DFT results

KS (P63/mmc, #194)
functional: rSCAN
theoretical band gap Eg: 1.87 eV

In2Ga3As5 (R3m, #160)
functional: PW91
mean atomic volume: 26.5 Å3/atom

Ga2TeSe (Fmmm), -1% biaxial strain in the (001) plane
functional: GGA-PBE
E_strain: 1.327 meV atom⁻¹
average in-plane stress (tensile positive): -0.695 GPa

MgCd3S2Se2 (Amm2, #38), +2.4% biaxial strain in the (010) plane, other dimensions held
functional: GGA-PBEsol
directionally averaged hole effective mass (harmonic mean): 0.278 m_e
E_strain: 10.36 meV atom⁻¹
average in-plane stress (tensile positive): 2.738 GPa